Computed values

Within r²SCAN, hexagonal NbW2AlC2 in P63/mmc (lattice parameters set to ZrW2AlC2 values) is found to have a mean distance to the nearest neighbour of 2.269 Å and a mean distance from the Nb site to its 6 nearest neighbours of 2.242 Å. Within PBEsol, trigonal cesium metaarsenite in P3121 (remark: without LO-TO splitting) is found to have a top optical phonon of 793 cm-1. tetragonal Fe3Ni4Si in I4/mmm was studied in PBEsol, where its transverse speed of sound in a polycrystal equals 3.282 km/s and its elastic Debye temperature equals 496.1 K. Within rVV10, monoclinic C5H4N2O2 in P21/m (under an applied pressure of 2 GPa) is found to have a lowest optical phonon at the zone centre (negative if imaginary) of 54.17 cm⁻¹. orthorhombic Pt3AgCu4 in Pmm2 (uniaxially strained by -3% along [010], zero transverse strain) was studied in r²SCAN, where its density of states within about 0.2 eV of the Fermi level equals 0.434 states/eV per atom and its uniaxial stress, positive in tension equals -6.903 GPa. Within MACE-MPA-0 (machine-learned potential), rhombohedral LaTlTe2 in R-3m is found to have a bulk modulus of 29 GPa. Within r²SCAN, MgBeMn2Te4 in Cm (+1.5% uniaxial strain along [010]) is found to have a net moment of 0.00 μB/atom. hexagonal aluminum phosphide in P63/mmc was studied in SG4, where its density of states within about 0.2 eV of the Fermi level equals 0.175 states/eV per atom and its mean Fermi velocity equals 4.414 10⁵ m/s.